DFT results

Compound & Space group & Theory & Result \\
\hline
CuFeF$_6$ (copper iron fluoride) & R-3 & r²SCANh & calculated minimum direct band gap 2.68 eV; crystal density 4.04 g/cm³ \\
RbCuO (rubidium copper oxide) & Cmcm & HSE06 & calculated minimum direct band gap 2.45 eV; crystal density 3.76 g/cm³; energy relative to competing phases -52 meV per atom \\